First-principles data

formula	space group	method	E_f [eV/atom]	lab value
ordered Mg0.25Zn0.75O	P3m1	r²SCAN	-1.95	-
ordered Ga1.75Al0.25O3	P-1	r²SCAN	-2.24	-
calcium rhodium arsenide CaRh6As4	P-6m2	r²SCAN	-0.71	-
CsAu2Sn2	I4/mmm	r²SCAN	-0.25	-
Ca2GeO4	Pnma	r2SCAN+rVV10	-2.85	-
scandium chromium carbide ScCrC2	P6_3/mmc	r²SCAN	-0.38	-
PbSb2Te4	R-3m	HSE06+D3	-0.21	-
potassium niobium chloride K2Nb3Cl9	C2/m	HSE	-1.66	-
Nb3Te	Pm-3n	r²SCAN	-0.21	-
orthorhombic BeSiN2	Pna21	r²SCAN	-1.40	-
lithium beryllium phosphide LiBeP	P4/nmm	HSE	-0.66	-
Ba-Pt-Zn compound Ba3Pt2Zn3	Cmcm	r²SCAN	-0.60	-
K2GeTe4	P2_1/c	r²SCAN	-0.67	-
copper niobium telluride CuNb2Te4	Pm	r2SCAN+rVV10	-0.45	-
MnGa4O8	C2/m	r²SCAN	-2.06	-
Pb-Bi compound Pb3Bi	Pm-3m	r2SCAN+rVV10	0.03	-
Zr3SiO8	I-42m	DFT-LDA	-3.64	-
barium calcium hafnium oxide BaCaHf2O6	I4mm	r2SCAN+rVV10	-3.64	-
thulium cobalt germanide TmCoGe2	Cmcm	r²SCAN	-0.58	-
MgCdGe2As4	I-4	r²SCAN	-0.26	-
MnPd4	Cmmm	r²SCAN	-0.30	-
Sr2MgGe2O7 melilite	-	HSE	-2.47	-
calcium beryllium germanide CaBeGe	P-6m2	r²SCAN	-0.48	-
MgSO4	Cmcm	r2SCAN+U+rVV10	-2.21	formation enthalpy -1284.9 kJ/mol (298 K)